Computed values

Crystal; Space group; Case; Theory; Remark; Result
NiRu4Ge5; C2/m, monoclinic; -; SevenNet-l3i5 (machine-learned potential); -; lowest Γ-point phonon frequency excluding acoustic modes (imaginary reported as negative) 60.90 cm^-1
Ga3Mg; Pm-3m, cubic; -; LDA; -; lowest Γ-point phonon frequency excluding acoustic modes (imaginary reported as negative) 96.87 cm^-1
InCo2FeN; P4/mmm, tetragonal; -; HSE06; doubtful; lowest Γ-point phonon frequency excluding acoustic modes (imaginary reported as negative) 147.9 cm^-1
ZnMgTe2O8; P2, monoclinic; -; PBEsol; -; "lowest Γ-point phonon frequency excluding acoustic modes (imaginary reported as negative) 136.1 cm^-1; average high-frequency dielectric constant 4.555; direction-averaged n(0) 2.134"
MgCaLi2Cl6; R3, rhombohedral; -; r²SCAN; -; lowest Γ-point phonon frequency excluding acoustic modes (imaginary reported as negative) 94.46 cm^-1
Ti2ScPbBa2O9; P-3m1, trigonal; -; LDA; -; lowest Γ-point phonon frequency excluding acoustic modes (imaginary reported as negative) -56.39 cm^-1
CsPCl6; F-43m, cubic; -; PBEsol; -; "lowest Γ-point phonon frequency excluding acoustic modes (imaginary reported as negative) 42.24 cm^-1; average high-frequency dielectric constant 2.559; direction-averaged n(0) 1.600; linear birefringence (e-ray index minus o-ray index) 0.000"
Co2Ag2In3Sb3; P3m1, trigonal; -; PBEsol; -; lowest Γ-point phonon frequency excluding acoustic modes (imaginary reported as negative) 43.07 cm^-1
WCu2Al8; C2/m; -; PET-MAD-S 1.6 (machine-learned potential); -; lowest Γ-point phonon frequency excluding acoustic modes (imaginary reported as negative) 74.44 cm^-1
TaZrYO6; P-31c, trigonal; -; SevenNet-l3i5 (machine-learned potential); -; lowest Γ-point phonon frequency excluding acoustic modes (imaginary reported as negative) 60.55 cm^-1
double perovskite UMgBa2O6; -; +3% biaxial strain in the (111) plane; PBEsol; -; "lowest Γ-point phonon frequency excluding acoustic modes (imaginary reported as negative) -84.81 cm^-1; average high-frequency dielectric constant 4.381; direction-averaged n(0) 2.093; linear birefringence (e-ray index minus o-ray index) -0.011"
Sn3Ge3STe5; Cm, monoclinic; -; PET-OMAD-S (machine-learned potential); -; lowest Γ-point phonon frequency excluding acoustic modes (imaginary reported as negative) 33.84 cm^-1
C10H20MgO12; P-1, triclinic; -; PET-OMat-S+D3(BJ) (machine-learned potential); -; lowest Γ-point phonon frequency excluding acoustic modes (imaginary reported as negative) 57.44 cm^-1
LiRbSe; P4/nmm, tetragonal; -1.2% uniaxial strain along [100]; PET-OMat-S+D3(BJ) (machine-learned potential); -; lowest Γ-point phonon frequency excluding acoustic modes (imaginary reported as negative) 71.35 cm^-1
ZnCdLa2As2O2; P-4m2, tetragonal; -; PBEsol; -; lowest Γ-point phonon frequency excluding acoustic modes (imaginary reported as negative) 54.47 cm^-1
CuFe4Sc5; P4/mmm, tetragonal; -; PET-OMat-S (machine-learned potential); -; lowest Γ-point phonon frequency excluding acoustic modes (imaginary reported as negative) 51.70 cm^-1